First-principles data

[AM05] SnCSi10 (space group Cm) (remark: doubtful: it includes the strain energy of another functional's geometry): alloy formation enthalpy from the Amm2 parent compounds SnSi5 and CSi5 = 12.85 meV atom⁻¹